MnGe4S5 (I4) was studied in PET-OMat-S (machine-learned potential) (remark: not the ground state), where its cell volume per atom equals 20.3 Å³/atom.
Zn5Ir6Al (No. 71) (under uniaxial strain of -2% in the [100] direction) was studied in DFT-PBEsol, where its calculated energy band gap equals 0.00 eV.
Sr2AgAl (No. 11) was studied in DFT-HSE06, where its calculated energy band gap equals 0.00 eV.
L12-ordered Fe3Pt (under uniaxial strain of +3% in the [110] direction) was studied in optB88-vdW, where its net magnetization equals 2.13 Bohr magnetons per atom. Measurements on unstrained Fe3Pt (Cu3Au type, Pm-3m) find a saturation moment per atom of 2.24 μB (0 K, ordered state).
Ru4CoIr7 (No. 5) (under uniaxial strain of -3.6% in the [010] direction) was studied in DFT-r2SCAN, where its distance from Ru to its farthest first-shell neighbor equals 2.715 Å and its avg. transverse strain ε_T equals 0.815 %.
Within optB88-vdW, LuInCl2Br4 (C2) is found to have a cell volume per atom of 30.7 Å³/atom.
Fe2PbSi (No. 123) was studied in DFT-r2SCAN (remark: doubtful), where its cell volume per atom equals 15.8 Å³/atom.
Within DFT-r2SCAN, Ir4Ru5Ni (No. 123) is found to have a mean density of states in a window of roughly ±0.2 eV centred on E_F of 1.030 states/eV per atom.
Within DFT-PBEsol, PtNi4In (No. 187) is found to have a cell volume per atom of 12.8 Å³/atom.
cesium cyanide (CsCN) (No. 160) was studied in DFT-HSE06, where its cell volume per atom equals 26.2 Å³/atom.
Within HISS, Sc3Hf2ZrRu3Ir3 (No. 44) is found to have a mean density of states in a window of roughly ±0.4 eV centred on E_F of 0.108 states/eV per atom.
Within MACE-MPA-0 (machine-learned potential), PtZn7Ni (No. 42) (in the PtZn7Ag lattice) is found to have an incompressibility of 67 GPa.
In3GaAl2As6 (No. 8) (biaxial ε_∥ = +2.4%, (001) plane) was studied in TASK, where its calculated energy band gap equals 1.24 eV.
Within PET-OMat-S (machine-learned potential), ScMnSi (No. 62) is found to have a lowest zone-centre optic mode frequency (negative when imaginary) of 140.2 cm^-1.
Zr4TiRuN6 (No. 38) was studied in PET-OMat-S (machine-learned potential), where its lowest zone-centre optic mode frequency (negative when imaginary) equals -47.82 cm^-1.
Mg4TeSeS10 (No. 2) (at 3 GPa) was studied in DFT-HSE06, where its calculated energy band gap equals 0.00 eV.